Calculated properties

a mean-field microkinetic model on rev-vdW-DF2 (worse than guessing on published processes) run on Ru growth on Ru(10-11) by thermal ALD with EBBDRu followed by O3, doses: 10 Pa for 2 s then 100 Pa for 10 s, with 5 s purges, PhEt: ethylbenzene (remark: this model missed its lab check; the precursor already loosens a ligand as it lands; the model has no sink for the precursor's carbon, so any that stays limits growth; saturation is unsure, as dense layers rebuild the surface; by-products leave only because the model's crowding weakens their binding; self-limited growth) finished: net growth per cycle of ruthenium at a deposition temperature of 200 °C = 1.6 atoms/nm², net growth per cycle of ruthenium at a deposition temperature of 300 °C = 2.3 atoms/nm², net growth per cycle of ruthenium at a deposition temperature of 400 °C = 4.0 atoms/nm²